DFT results

We ran GGA-PBEsol on HgFeAl4Se8 in F-43m, no. 216 and found that its cell volume per atom is 21.8 Å³/atom.
When Cd2HgZnS4 in P3m1 (-3% uniaxial strain along [11-20]) is calculated with SevenNet-l3i5 (machine-learned potential), the cell volume per atom is 24.7 Å³/atom.